## LiTaTeO6 [R3], element: Cu
the filling of voids (r²SCAN) results
Cu atoms taken up per formula unit: 1